According to Boltzmann equation in PET-OMat, on a structure that the potential relaxed and DFT didn't, alpha-copper metavanadate (temperature: 300) has a mean width of the phonons, as a share of their frequency, at 300 K by the Boltzmann equation in a learned potential of 3.19 %, a share of the lattice thermal conductivity that is tunnelling between modes at 300 K by the Boltzmann equation in a learned potential of 9.28 %, a share of the heat-carrying phonons' scattering that is by four-phonon collisions at 300 K by the Boltzmann equation in a learned potential of 15.4 % and a free path beyond which half of the heat is carried at 300 K by the Boltzmann equation in a learned potential of 5.6 nm.